Calculated properties

BaCu2Sb4 (Fddd) by r2SCAN+rVV10 -> average interband ε₂ between 800 and 2500 nm 15
Pd9InAl2 (#123) by r2SCAN -> average interband ε₂ between 800 and 2500 nm 25